Calculated properties

compound; space group; theory; heat of formation [eV/atom]
MgPb4Te3SSe; Cm; r2SCAN meta-GGA; -0.66
Ru5Cu3; Amm2; DFT (PBEsol); 0.29
Cs2Ag2HfSe2S2; C2; rev-vdW-DF2; -1.12
TiPd2; I4/mmm; HSE06 hybrid DFT; -0.78
Ba2Pd3; Immm; BEEF-vdW; -0.63
TiRhBi; F-43m; r2SCAN meta-GGA; -0.60
NaCdBi; F-43m; DFT (PBEsol); -0.20
BeZn2CdS4; P-42m; DFT (PBEsol); -0.81